Computed values

PBEsol gives an isolated cobalt adatom on the (111) surface of copper subjected to 1.5% tensile biaxial strain (remark: not checked against measurements) a lowest hopping diffusion barrier of 0.055 eV.
PBEsol on r2SCAN geometries predicts that an added In atom in organosilicate glass (SiCOH), methyl-to-silicon ratio 2:3 (charge +2, Fermi level at mid-gap, mean over cells' lowest sites) (remark: not checked against measurements; the glass is a bond-switching model) has an incorporation energy with respect to bulk In of 4.49 eV and a dissolution energy with respect to a free In atom of 1.77 eV.
r²SCAN gives O-site F in amorphous In-Ga mixed oxide ([In]:[Ga] = 1:2) (at an O site originally bonded to Ga at 1.82 Å, In at 2.10 Å, In at 2.21 Å) (remark: a learned potential made the glass; not checked against measurements; one site in one model; includes a lasting rearrangement of the glass) a (+/-) transition level below the conduction band of -0.59 eV.
r²SCAN predicts that Rh at the Hf position in monoclinic hafnium(IV) oxide (P21/c) (net spin 1 μB at charge -2 and 0 μB at charge -3, in a metastable form at charge -3) (remark: a lower electronic state was found; one vibration describes it poorly; the host also self-traps holes; such barriers missed their lab check, and real ones can be far lower) has a nonradiative hole capture barrier in the Marcus approximation, charge state -3 before capture of 0.61 eV.
rev-vdW-DF2//r2SCAN+rVV10 gives the etch reaction ZrF4(s) + 3 CH3OH(g) → ZrF(OCH3)3(g) + 3 HF(g) of crystalline ZrF4 (C2/c) (remark: only r2SCAN+rVV10 has a lab check's verdict) an energy of the overall reaction per atom removed of 3.15 eV.
rev-vdW-DF2 gives the reaction MoI2* → MoI* + I* on Si-terminated tetragonal MoSi2(112) (remark: this method missed its lab check) an Ea from the adsorbed reactant of 0.37 eV.
PBEsol ΔSCF on r2SCAN geometries predicts that Pd at the Zr position in monoclinic zirconium(IV) oxide (P21/c) (charge 0, atom: O with 1 Pd at 1.96 Å and 2 Zr at 2.09 to 2.12 Å, 2.0 Å from the defect) (remark: such values missed their lab check) has an O 1s binding energy shift with respect to the corresponding site in the pristine bulk of 0.48 eV and an O 1s XPS chemical shift vs. the mean of all oxygen sites in the defect-free crystal of 0.25 eV.
r2SCAN with semicore states predicts that an O atom (bonded to 4 Ga at 1.94 to 2.13 Å) in amorphous Ga2O3 (defect-free, quenched sample 4) (remark: such values missed their lab check; a learned potential made the glass) has a ¹⁷O QCC (C_Q) of -3.08 MHz.